We ran r2SCAN+rVV10 on one HF molecule in borophosphosilicate glass with three B and two P to 14 Si (modelled as Si28B6P4O75) (at one cell's bottleneck, in a ring of 6 Si, 1 B and 7 O atoms, centred 1.99 Å from the nearest atom of the undisturbed glass, closest contact H to O 1.60 Å, at the transition state) (remark: the glass is a bond-switching model; for the intact gas, which may also react with the glass) and found that its net molecular charge (Bader) is -0.05 e, its molecular bond length is 0.958 Å, its maximum atomic displacement of the glass is 0.56 Å and its strain energy E_strain of the host glass is 0.42 eV.

When an O atom (bonded to 3 In; to 4 In without the defect; 2.59 Å from the defect) at interstitial H (charge -1; as a hydroxyl; nearest metals Zn at 2.4 Å, In at 2.6 Å, In at 2.6 Å, In at 3.0 Å and In at 3.0 Å) in amorphous In-Ga-Zn oxide (In:Ga:Zn = 4:2:3) is calculated with LAK on r2SCAN geometries (remark: such values missed their lab check; a learned potential made the glass; it may ionize in a larger cell; metals trap two of the electrons, and in HSE06 such forms are almost never as stable as charge +1; includes a lasting rearrangement of the glass), the ¹⁷O quadrupole coupling C_Q (eQV_zz/h) is 4.21 MHz.

We ran harmonic transition-state theory on optB88-vdW//rev-vdW-DF2 on Si2(ads) → 2 Si(ads) on Rh(211) (remark: the same calculation in rev-vdW-DF2 missed its lab check on barriers; the barrier may be too low, as DFT didn't follow the whole path) and found that its log10 of the backward rate constant in site⁻¹ s⁻¹ at 300 °C and unit coverages is 6.3.

We ran HSE06 on r2SCAN+rVV10 geometries on a parallel bilayer of HfS2 on H-MoTe2 in AbA CaB stacking (stacking listed bottom to top, anions in uppercase, layers strained to a common in-plane lattice constant) (remark: not checked against measurements) and found that its computed band-gap energy is 0.2 eV.

We ran r2SCAN-D4//ωB97X-D3(BJ) on CF3CH2CF2⁻ formation by electron attachment to gas-phase CF3CH2CF3 with loss of a neutral fluorine atom (parent molecule: 1,1,1,3,3,3-hexafluoropropane) (remark: not checked against measurements) and found that its minimum energy thermochemically required for the reaction at 0 K is 4.10 eV.

We ran DFT-PBEsol on V- and N-doped o-Hf0.5Zr0.5O2 (Pca2₁), V on 6.25% of cation sites and N on 3.12% of anion sites (0 GPa, Hf15Zr15V2O62N2 quasirandom supercell, single configuration, single domain, 1-axis on the long axis, 3-axis on the polarization vector as defined from cubic fluorite) (remark: not checked against measurements) and found that its elastic constant C11 is 308 GPa, its elastic constant C22 is 361 GPa, its elastic constant C33 is 360 GPa, its elastic constant C23 is 118 GPa, its elastic constant C13 is 91 GPa and its elastic constant C12 is 117 GPa.

We ran one-shot HSE06 on r2SCAN+rVV10 orbitals and geometries on an unsupported (001) nanosheet comprising 2 cationic layers of orthorhombic Pca21-HfO2 (bulk P ∥ c, 1×2 cell, 1 × (O²⁻ addition at the +P face, O²⁻ removal at the −P face) per 52 Å² cell, ±P as cut) (remark: not checked against measurements; the film left that phase as it relaxed, and what it became depends on the search; rough, as the bare film leaves this phase) and found that its ΔE per added surface charge pair vs. the bare slab (ΔE < 0 is favorable) is 0.094 eV.

We ran DFT-HSE06 on amorphous indium zinc oxide (1:5 In:Zn) with one O replaced by N (on a fourfold-coordinated O site with Zn (2.08, 2.08 Å) and In (2.20, 2.31 Å) neighbors in the defect-free host) (remark: a learned potential made the glass; not checked against measurements, and a related check on crystals missed; a single hole may be bound too weakly; one site in one model) and found that its effective U of the defect is -0.26 eV.